DFT results

AuLi3 in Fm-3m, cubic, neutral Au_Li defect (next to 4 Au and 4 Li), 32-atom simulation cell, Au-rich chemical potentials | PET-OMat-S (machine-learned potential) | defect formation energy -1.16 eV
CdMgSSe in P3m1, trigonal, neutral Mg_Cd defect, 36-atom cell, μ_i = μ_i(pure element) | DFT-r2SCAN | defect formation energy -1.54 eV
SnTaS4 in P2/m, monoclinic, neutral Sn_i defect, 24-atom cell, μ_i = μ_i(pure element) | PET-MAD-S 1.6 (machine-learned potential) (remark: doubtful: it includes the strain energy of another functional's geometry) | defect formation energy 1.21 eV
Sn2AuSb2 in P-1, triclinic, neutral Au_Sb defect, 30-atom cell, μ_i = μ_i(pure element) | r2SCAN+D3(BJ) (remark: doubtful: it includes the strain energy of another functional's geometry) | defect formation energy -0.39 eV
GeSi2N4 in I-42d, tetragonal, neutral H_i defect, 28-atom cell, μ_i = μ_i(pure element) | DFT-PBE | defect formation energy 2.30 eV
Mg3SbBi in P3m1, neutral Bi interstitial, under -0.8% of biaxial strain in the (0001) plane, 45-atom cell, from the pure elements | DFT-PBEsol (remark: doubtful) | defect formation energy 1.68 eV
wurtzite MgO in P63mc, hexagonal, neutral V_O defect, 36-atom simulation cell, Mg-rich chemical potentials | PET-OMat-S (machine-learned potential) | defect formation energy 0.93 eV
W2MoN3 in P-6m2, neutral Mo vacancy, 24-atom cell, from the pure elements | PET-OMat-S (machine-learned potential) | defect formation energy -1.22 eV